DFT results

At the r2SCAN+rVV10 level, a substitutional germanium impurity at the tellurium site (GeTe) in Bi3SbTe6 (R-3m, #166) (ordered alloy, 6c site with 3 Bi nearest neighbors at an average distance of 3.07 Å) shows a d_min(Ge–Te), q = +4 of 2.77 angstrom and a distance of the Ge atom from the lattice site, charge +4 of 1.46 angstrom.